[HSE] La-Ag compound La5Ag3 [P4/mmm], (110) facet, t_film = 8.0 Å: density of states within about 0.2 eV of the Fermi energy = 0.759 states/eV per atom
[HSE] Ba3CuIn [C2/m], (110) surface, 8.4 Å film: density of states within about 0.2 eV of the Fermi energy = 0.811 states/eV per atom
[DFT-LDA] (100)-oriented ordered InAs0.5Sb0.5 surface [P4/nmm], t_film = 11.3 Å: density of states within about 0.2 eV of the Fermi energy = 0.427 states/eV per atom
[HSE] Pt-Pd-Sn compound Pt2Pd2Sn [C2/m], (001) facet, t_film = 13.3 Å: density of states within about 0.2 eV of the Fermi energy = 0.458 states/eV per atom
[r²SCAN] Ta5Nb2Co6 [R-3m], (10-11) surface, 4.2 Å film: density of states within about 0.2 eV of the Fermi energy = 0.956 states/eV per atom, near-EF spin polarization = -11.83 %, largest atomic spin magnetic moment = 1.338 Bohr magnetons
[r2SCAN+rVV10] B2 ScAg [Pm-3m], (110) surface, 14.4 Å film: density of states within about 0.2 eV of the Fermi energy = 0.905 states/eV per atom
[HSE] Fe-Pd-Au compound FePd3Au [C2/c], (001) facet, t_film = 9.0 Å: density of states within about 0.2 eV of the Fermi energy = 0.200 states/eV per atom, near-EF spin polarization = -9.42 %, largest atomic spin magnetic moment = 3.658 Bohr magnetons
[HSE] Co-Ni compound Co5Ni [P-62m], (10-10) facet, t_film = 11.1 Å (remark: doubtful: the run may have ended in a false, metastable or unconverged electronic or spin state): density of states within about 0.2 eV of the Fermi energy = 0.204 states/eV per atom, near-EF spin polarization = -4.42 %, largest atomic spin magnetic moment = 2.177 Bohr magnetons
[GGA-PBEsol] Pt3Si [C2/m], (010) surface, 7.8 Å film: density of states within about 0.2 eV of the Fermi energy = 0.599 states/eV per atom
[rMS-RPBEl] Rh-Pt-Al compound Rh3PtAl4 [P4/mmm]: density of states within about 0.2 eV of the Fermi energy = 0.304 states/eV per atom
[HSE12s] Y-Rh-Zn compound Y2Rh2Zn [C2/c], (100) facet, t_film = 14.3 Å: density of states within about 0.2 eV of the Fermi energy = 0.451 states/eV per atom
[DFT-LDA] V-Pd-Au compound VPd2Au2 [I4/mmm]: density of states within about 0.2 eV of the Fermi energy = 0.883 states/eV per atom
[r²SCAN] Ti4Nb3 [I4/mmm], (110) surface, 9.2 Å film: density of states within about 0.2 eV of the Fermi energy = 1.470 states/eV per atom
[BEEF-vdW] hafnium gold zinc nitride (Hf4AuZnN2) [P-6m2]: density of states within about 0.2 eV of the Fermi energy = 0.477 states/eV per atom
[r²SCAN] Rh2In3 [P-3m1]: density of states within about 0.2 eV of the Fermi energy = 0.616 states/eV per atom
[HSE] sodium titanium disulfide, slab cut parallel to the (11-20) plane, approx. thickness 10 Å, K instead of the outermost Na: density of states within about 0.2 eV of the Fermi energy = 0.232 states/eV per atom